Computed values

We ran PET-MAD (a learned potential) on a Σ5(310) grain boundary in molybdenum with one sulfur atom in interstitial position 1 and another replacing the host atom at the large-volume site and found that its segregation energy per defect is -1.94 eV and its excess volume is 1.83 Å.
When the 2-fold supercell of a Σ3(112) copper boundary whose tight-site atom is replaced by S is calculated with r2SCAN (on a learned potential's structure, coarse mesh), the segregation energy per defect is -0.635 eV.
We ran PET-MAD (a learned potential) on a (10-11) grain boundary in Ru with C in hole 2, in a 2-fold cell and found that its segregation energy per defect is 0.273 eV, its boundary energy is 0.564 J/m² and its excess volume is 0.239 Å.
When a Σ17(530) grain boundary in Cu with C in hole 3 and C for its roomy atom is calculated with PET-MAD (a learned potential), the segregation energy per defect is -0.326 eV, the boundary energy is 0.626 J/m² and the excess volume is 0.577 Å.